DFT results

Task: estimate the MACE-MPA-0 (machine-learned potential) result for Cu2CdSiSeSTe2 (space group P1).
Answer: compression modulus 50 GPa

Q: What does rVV10 give for cubic Ni<sub>3</sub>Ag (space group Pm-3m, no. 221)?
A: The net magnetization is 0.38 Bohr magnetons per atom.